Formula	Space group	Functional	Result
rhombohedral silver lead bismuth telluride (AgPb3BiTe5)	R3m	r2SCAN+rVV10	formation energy from the elements -0.35 eV per atom
cubic intermetallic LiPdAl2	Fm-3m	r²SCAN	theoretical energy gap 0.00 eV